We ran r2SCAN with semicore states on an O atom (bonded to 3 In and 1 Zn at 1.98 to 2.27 Å) in amorphous In-Zn oxide (In:Zn = 2:1) (defect-free, quenched sample 6) (remark: such values missed their lab check; a learned potential made the glass) and found that its ¹⁷O quadrupole coupling C_Q (eQV_zz/h) is -3.01 MHz.